Simulation summary

| crystal | space group | case | functional | remark | result |
|---|---|---|---|---|---|
| intra-sublayer Se divacancy in free-standing 1T-phase monolayer ZrSe2 | - | - | rev-vdW-DF2 | depends on the cell's size; not checked against measurements | binding energy for neutral defects (energy released on pairing) -0.24 eV |
| Al3Sc | Pm-3m | Al-Sc divacancy | RPBE | not checked against measurements | binding energy for Al vacancy and Sc vacancy (energy released on pairing) -0.02 eV |
| monolayer 2H-WSe2:V (free-standing), V on the W site with an adjacent vacancy of Se | - | - | rev-vdW-DF2 | a carrier spreads over the cell; not checked against measurements | binding energy for neutral defects (energy released on pairing) -0.02 eV |
| V_S–Cl_S vacancy–substitution complex, coplanar, in isolated monolayer 2H-WS2 | - | - | r2SCAN+rVV10 | not checked against measurements | binding energy for neutral defects (energy released on pairing) 0.54 eV |
| V_Se–Mo_Se vacancy–substitution complex, coplanar, in isolated monolayer 2H-MoSe2 | - | - | rev-vdW-DF2 | not checked against measurements | binding energy for neutral defects (energy released on pairing) 0.82 eV |
| Al8Mo3 | C2/m | aluminum-on-molybdenum-site plus molybdenum monovacancy pair, cell with β = 101° | r2SCAN | not checked against measurements; uses lower magnetic states in which it wasn't relaxed | binding energy for Mo vacancy and Al on Mo's site (energy released on pairing) 0.31 eV |
| Nb on Mo's site beside O on S's site in free-standing monolayer 2H-MoS2 | - | - | HSE06 | not checked against measurements | binding energy for neutral defects (energy released on pairing) 0.35 eV |
| rhodium monosilicide (RhSi) | Pnma | rhodium–silicon divacancy | RPBE | not checked against measurements | binding energy for Si vacancy and Rh vacancy (energy released on pairing) 0.83 eV |
| a vacancy of Te beside a vacancy of Te in the same plane in free-standing monolayer 2H-WTe2 | - | - | HSE06 | not checked against measurements | binding energy for neutral defects (energy released on pairing) 0.06 eV |
| Al6Re | Cmcm | aluminum-on-rhenium-site plus rhenium monovacancy pair | RPBE | not checked against measurements | binding energy for Re vacancy and Al on Re's site (energy released on pairing) 0.14 eV |
| trimolybdenum silicide (Mo3Si) | Pm-3n | molybdenum-on-silicon-site plus silicon monovacancy pair | PBEsol | not checked against measurements | binding energy for Si vacancy and Mo on Si's site (energy released on pairing) 0.01 eV |
| ditantalum silicide (Ta2Si) | I4/mcm | tantalum-on-silicon-site plus silicon monovacancy pair | RPBE | not checked against measurements | binding energy for Si vacancy and Ta on Si's site (energy released on pairing) 0.86 eV |
| Al3Li | Pm-3m | aluminum-on-lithium-site plus lithium monovacancy pair | r2SCAN | not checked against measurements | binding energy for Li vacancy and Al on Li's site (energy released on pairing) 0.01 eV |
| osmium monosilicide (OsSi) | Pm-3m | silicon-on-osmium-site plus osmium monovacancy pair | r2SCAN | not checked against measurements; its lowest form is 2 × Os vacancy plus Si interstitial; uses lower magnetic states in which it wasn't relaxed | binding energy for 2 × Os vacancy and Si interstitial (energy released on pairing) 5.17 eV |
| iridium monosilicide (IrSi) | Pnma | iridium-on-silicon-site plus silicon monovacancy pair | RPBE | not checked against measurements; the perfect crystal would probably distort at 0 K; the crystal distorts easily, so it may depend on the cell; may not be converged with the cell's size | binding energy for Si vacancy and Ir on Si's site (energy released on pairing) 0.53 eV |
| HfSi | Pnma | Si on Hf's site paired with one Hf vacancy | r2SCAN | not checked against measurements | binding energy for Hf vacancy and Si on Hf's site (energy released on pairing) 0.24 eV |
| diplatinum silicide (Pt2Si) | I4/mmm | platinum-on-silicon-site plus silicon monovacancy pair | r2SCAN | not checked against measurements | binding energy for Si vacancy and Pt on Si's site (energy released on pairing) -0.15 eV |
| vanadium trialuminide (Al3V) | I4/mmm | paired Al and V vacancies, D022 structure | RPBE | not checked against measurements; uses lower magnetic states in which it wasn't relaxed | binding energy for Al vacancy and V vacancy (energy released on pairing) 0.21 eV |
| dihafnium silicide (Hf2Si) | I4/mcm | hafnium-on-silicon-site plus silicon monovacancy pair | RPBE | not checked against measurements | binding energy for Si vacancy and Hf on Si's site (energy released on pairing) 0.75 eV |
| Si on B's site beside a vacancy of N in free-standing monolayer h-BN | - | - | r2SCAN+rVV10 | not checked against measurements | binding energy for neutral defects (energy released on pairing) 3.41 eV |
| CuAl | C2/m | aluminum-on-copper-site plus copper monovacancy pair, cell with β = 125° | r2SCAN | not checked against measurements | binding energy for Cu vacancy and Al on Cu's site (energy released on pairing) 0.11 eV |
| ruthenium monoaluminide (RuAl) | Pm-3m | aluminum-on-ruthenium-site plus ruthenium monovacancy pair | r2SCAN | not checked against measurements; uses lower magnetic states in which it wasn't relaxed | binding energy for Ru vacancy and Al on Ru's site (energy released on pairing) 0.20 eV |
| zirconium monosilicide (ZrSi) | Cmcm | silicon-on-zirconium-site plus zirconium monovacancy pair | PBEsol | not checked against measurements | binding energy for Zr vacancy and Si on Zr's site (energy released on pairing) 0.18 eV |
| TiSi2 | Fddd | Ti-Si divacancy, with a the shortest axis and c the longest | RPBE | not checked against measurements | binding energy for Si vacancy and Ti vacancy (energy released on pairing) 0.48 eV |